1. orthorhombic HfAsTe (Immm): r2SCAN meta-GGA mean Bader charge (Hf) 1.70 e, mean Bader charge (As) -0.90 e, mean Bader charge (Te) -0.79 e
2. trigonal CdRhIO6 (P-31c): r2SCAN meta-GGA mean Bader charge (Cd) 1.46 e, mean Bader charge (Rh) 1.46 e, mean Bader charge (I) 3.44 e, mean Bader charge (O) -1.06 e
3. tetragonal CaCu2GaAl (P4/nmm): r2SCAN meta-GGA mean Bader charge (Ca) 1.40 e, mean Bader charge (Cu) -1.17 e, mean Bader charge (Ga) -0.12 e, mean Bader charge (Al) 1.07 e
4. tetragonal Cs2HgI2F2 (I4/mmm): r2SCAN+rVV10 mean Bader charge (Cs) 0.84 e, mean Bader charge (Hg) 0.82 e, mean Bader charge (I) -0.45 e, mean Bader charge (F) -0.81 e
5. Sc2IrCu (P4/mmm): r2SCAN meta-GGA mean Bader charge (Sc) 1.58 e, mean Bader charge (Ir) -1.87 e, mean Bader charge (Cu) -1.29 e
6. CuPtF6 (Cc): r2SCAN+U mean Bader charge (Cu) 1.51 e, mean Bader charge (Pt) 2.06 e, mean Bader charge (F) -0.60 e
7. monoclinic Cm2SCl4 (C2/c): r2SCAN meta-GGA mean Bader charge (Cm) 2.03 e, mean Bader charge (S) -1.18 e, mean Bader charge (Cl) -0.72 e
8. Y6AgGe2 (P-62m): r2SCAN meta-GGA mean Bader charge (Y) 1.26 e, mean Bader charge (Ag) -2.77 e, mean Bader charge (Ge) -2.41 e
9. C16H28Cu4I4N4O2S2 (P-1): r2SCAN+rVV10 mean Bader charge (I) -0.48 e
10. monoclinic LaBS3 (C2/m): r2SCAN meta-GGA mean Bader charge (La) 1.97 e, mean Bader charge (B) 1.65 e, mean Bader charge (S) -1.21 e
11. Zn3Ga7 (C2/m): r2SCAN meta-GGA mean Bader charge (Zn) 0.04 e, mean Bader charge (Ga) -0.02 e
12. orthorhombic Y3RhPt2InSn2 (Amm2): r2SCAN meta-GGA mean Bader charge (Y) 1.74 e, mean Bader charge (Rh) -1.24 e, mean Bader charge (Pt) -1.86 e, mean Bader charge (In) -0.05 e, mean Bader charge (Sn) -0.10 e